gallium monoarsenide, point defect Cd_Ga, defect charge of -1
functional: hybrid DFT (HSE06)
Cd–As distance to the 4 nearest As neighbors: 2.57 Å
Cd–As stretching force constant for the 4 nearest As neighbors: 5.7 eV/Å²